Computed values

MnAsSe, (001)-oriented film, slab thickness of about 8 Å, indexed in the ordered cell, As atoms nearest the surface replaced with Bi; v2-sregTM (remark: doubtful); maximum atom-resolved spin moment: 3.278 μ_B
Cd2HgO3 (Imm2); DFT (PBEsol); volume: 16.8 A^3/atom